Simulation summary

We ran detailed balance with unit sticking on optB88-vdW//rev-vdW-DF2 on SiCl$_4$ adsorbate on the silicon-terminated (112) face of tetragonal-phase WSi$_2$ (remark: the same calculation in rev-vdW-DF2 missed its lab check on binding energies) and found that its base-10 logarithm of the desorption rate constant in s⁻¹ at 200 °C is 10.8, its base-10 logarithm of the desorption rate constant in s⁻¹ at 300 °C is 11.5 and its base-10 logarithm of the desorption rate constant in s⁻¹ at 400 °C is 12.0.